First-principles data

1. Ti10O19 (space group C2/m): GGA-PBEsol computed band-gap energy 0.00 eV